Computed values

Within LDA, AgAuO4Sr2 (No. 12) (remark: without LO-TO splitting) is found to have a top optical phonon of 564 cm-1.
Within r²SCAN, BaIn2N2Pb (No. 74) (remark: without LO-TO splitting) is found to have a top optical phonon of 575 cm-1.
Zn2PtO4 (Cmmm) was studied in MACE-MPA-0 (machine-learned potential) (remark: without LO-TO splitting), where its top optical phonon equals 554 cm-1.
Within SevenNet-0+D3(BJ) (machine-learned potential), LuHfSbO6 (P312) (remark: without LO-TO splitting) is found to have a top optical phonon of 651 cm-1.
Within r2SCAN+D4, HLiS (No. 40) (remark: without LO-TO splitting) is found to have a top optical phonon of 2658 cm-1.
Within PET-OMAD-S (machine-learned potential), PdV (No. 123) (remark: without LO-TO splitting) is found to have a top optical phonon of 245 cm-1.
Within SevenNet-0 (machine-learned potential), CaNi2O7Sn2 (No. 139) (remark: not the ground state; without LO-TO splitting) is found to have a top optical phonon of 757 cm-1.
CoIrNb (No. 194) was studied in r²SCAN (remark: without LO-TO splitting), where its top optical phonon equals 247 cm-1.